First-principles data

tetragonal NbTiN [#129]
functional: DFT-HSE06
remark: without LO-TO splitting
highest Γ-point phonon frequency: 618 1/cm

trigonal MnInMgCl6 [#149]
functional: DFT-r2SCAN
mean density of states in a window of roughly ±0.2 eV centred on EF: 0.119 states/eV per atom
spin polarization near the Fermi level: -44.16 %
largest atomic spin magnetic moment: 4.457 μB

tetragonal W2SO5 [#99]
functional: PET-OMat-S (machine-learned potential)
average volume per atom: 19.6 Å3/atom

orthorhombic Sb2TeO6 [#68]
functional: SevenNet-l3i5 (machine-learned potential)
remark: without LO-TO splitting
highest Γ-point phonon frequency: 700 1/cm

MnCoN2 [I-42d]
functional: DFT-r2SCAN
mean density of states in a window of roughly ±0.2 eV centred on EF: 0.654 states/eV per atom

2H delafossite AlCuO2
functional: GW (G₀W₀@PBEsol)
calculated smallest direct gap: 3.157 eV

InAl3N2As2 [Cm], at 1.5 GPa
functional: DFT-r2SCAN
lattice parameter along the a axis: 12.69 Å
length of lattice vector b: 3.721 Å
cell length c: 6.251 Å
calculated density: 4.633 g/cm³
mean nearest-neighbour distance: 2.059 Å
smallest first-neighbour distance of indium: 2.201 Å

MgSnCl6 [P312]
functional: PBEsol+D3
compression modulus: 43 GPa